DFT results

Al2 C2 Ta1 (Immm, no. 71); GGA-PBEsol (remark: without LO-TO splitting); highest-frequency Γ mode without LO–TO splitting: 685 1/cm